[r2SCAN] Si dangling bond back-bonded to two Si and one O near the Al2O3/Si(001) interface, 0.6 Å into the Si from interface 2, the lower (001) face of Si against Al2O3, total charge 0, reaction: Si-H + HF → Si-F + H2 (remark: one path at one site in one model; r2SCAN's zero-point terms may not suit the hybrids; not checked against measurements): saddle-point energy measured from the neutral passivated site and a gas-phase HF molecule at infinite separation = 0.49 eV